Calculated properties

The band of the Si-O stretch of OH bonded to Si (mixed with the motion of the slab's own bonds; one mode per cell) at the reacting site after the step O-H* + GaMe3 → O-GaMe2* + CH4 on OH-terminated α-cristobalite SiO2(101) with 4.9 single Si-OH groups per nm² (simulation cell of 1.6 nm²) was studied in rev-vdW-DF2 (remark: not checked against measurements; the product may have lower forms), where its infrared intensity per cell for polarization perpendicular to the surface equals 49 km/mol. The band of the Si-H stretch of SiH bonded to three Si (one mode per cell) at the reacting site before the step Si-H* + HfCl4 → Si-HfCl3* + HCl on Si(110), with one H on each top Si atom (1.3 nm² cell) was studied in r2SCAN+rVV10 (remark: not checked against measurements; this method's intensities are noisy on Si and Ge, and weak ones by twofold or more), where its infrared intensity per cell for polarization perpendicular to the surface equals 9.4 km/mol. Within GGA-PBEsol, the band of the symmetric N-H stretch of weakly hydrogen-bonded NH2 bonded to Si (one mode per cell) at the reacting site after the step N-H* + SiMe2(NMe2)2 → N-SiMe2(NMe2)* + HNMe2 on β-Si3N4(0001) with surface densities of 6.0 nm⁻² for NH2 and 6.0 nm⁻² for NH (simulation cell of 1.5 nm²) (remark: not checked against measurements; the product may have lower forms) is found to have an infrared intensity per cell for polarization perpendicular to the surface of 33 km/mol. The band of the Al-O stretch of OH bonded to two Al and Hf (mixed with the motion of the slab's own bonds; bend of OH bonded to two Al; the lower in wavenumber of 2 such; one mode per cell) at the reacting site after the step O-H* + O-HfCl3* → (O)2HfCl2* + HCl (earlier: HfCl4 binds at O-H and loses Cl as HCl) on hydroxylated α-Al2O3(0001) with a bridging OH density of 15.3 nm⁻² (simulation cell of 1.4 nm²) was studied in rev-vdW-DF2 (remark: not checked against measurements; the product may have lower forms; less sure, as it couples to atoms that were held), where its infrared intensity per cell for polarization perpendicular to the surface equals 32 km/mol. The band of the skeletal bend at C bonded to C and three F (mixed with the skeletal bend at C bonded to C and two O; the highest in wavenumber of 4 such; one mode per cell) at the reacting site after the step OH* + CF3COOH → O2CCF3* + H2O on hydroxylated m-HfO2(-111) with 2.3 terminal and 2.3 bridging OH groups per nm² (simulation cell of 1.3 nm²) was studied in GGA-PBEsol (remark: not checked against measurements; the product may have lower forms), where its infrared intensity per cell for polarization perpendicular to the surface equals 32 km/mol. The band of the symmetric C-H stretch of CH3 bonded to N (mixed with the C-H stretch of CH2 bonded to C and N; 3 modes per cell) at the reacting site after the step O-H* + Hf(NEtMe)4 → O-Hf(NEtMe)3* + HNEtMe on fully passivated Ge(100)-2×1 with one OH on each dimer atom along one side of the row and one H on each along the other (simulation cell of 1.3 nm²) was studied in r2SCAN+rVV10 (remark: not checked against measurements; this method's intensities are noisy on Si and Ge, and weak ones by twofold or more; the product may have lower forms), where its infrared intensity per cell for polarization perpendicular to the surface equals 130 km/mol.